Simulation summary

Calculations on cubic calcium fluosilicate in Fm$\bar{3}$m with DFT-LDA (remark: doubtful) yield a hole conductivity effective mass (directional harmonic mean) of 4.342 m₀.
Calculations on tetragonal MnZnGe in I4/mmm with AM05 yield a net magnetic moment μ of 0.74 Bohr magnetons per atom.
Calculations on trigonal Li$_{6}$OTe$_{2}$ in P$\bar{3}$m1 with SOGGA11-X yield a calculated direct gap E$_{g}$,dir of 3.883 eV.
Calculations on orthorhombic Si$_{2}$CGe in Fmm2 (-2.4% uniaxial strain along [001], other dimensions held) with DFT-LDA yield an average DOS within approximately ±0.2 eV of the Fermi level of 0.051 states/eV per atom.